Calculated properties

[CCSD(T)//ωB97X-D3(BJ)] the gas-phase dissociation c-C4H2F4 → C4H2F3 (SMILES F[C]1C=CC1(F)F) + F, parent molecule: 3,3,4,4-tetrafluorocyclobutene (remark: not checked against measurements): bond dissociation energy at 0 K = 4.92 eV
[PBE0-D3(BJ)//ωB97X-D3(BJ)] the gas-phase dissociation SnF4(NMe3) → SnF3(NMe3) + F (remark: not checked against measurements): bond dissociation energy at 0 K = 4.64 eV